Computed values

ωB97X-D3(BJ) predicts that gaseous Zn(MeCp) (name: (methylcyclopentadienyl)zinc) has an energy of zero-point vibrations of 3.030 eV.

ωB97X-D3(BJ) gives gaseous Fe(CO)3(PH3)⁺ (doublet, cation of: tricarbonyl(phosphine)iron) (remark: a ground state's spin is unsure) an energy of zero-point vibrations of 1.452 eV.

ωB97X-D3(BJ) gives gaseous Zr(tBu)Cl3 (name: (tert-butyl)trichlorozirconium) an energy of zero-point vibrations of 3.372 eV.

ωB97X-D3(BJ) predicts that gaseous RhH(PF3)2⁻ (doublet, anion of: hydridobis(trifluorophosphine)rhodium) has an energy of zero-point vibrations of 0.703 eV.